Simulation summary

## Ta2ON2 (space group Pnma)
DFT (r2SCAN) results
crystallographic density Dx: 13.48 g cm⁻³
E_compound − E_competing phases: 66 meV/atom
cohesive energy Ec: 7.45 eV/atom

## Mn2Rh2S5 (space group P3m1)
r2SCAN+U results
crystallographic density Dx: 4.86 g cm⁻³
E_compound − E_competing phases: 32 meV/atom

## FNbO (space group P2/m, #10)
DFT (r2SCAN) results
crystallographic density Dx: 4.60 g cm⁻³
E_compound − E_competing phases: 60 meV/atom
cohesive energy Ec: 6.17 eV/atom
density of states at the Fermi level: 0.05 per eV per atom

## Sc2TiAl (space group P63/mcm)
DFT (r2SCAN) results
crystallographic density Dx: 3.42 g cm⁻³
E_compound − E_competing phases: 47 meV/atom
cohesive energy Ec: 4.33 eV/atom
density of states at the Fermi level: 0.91 per eV per atom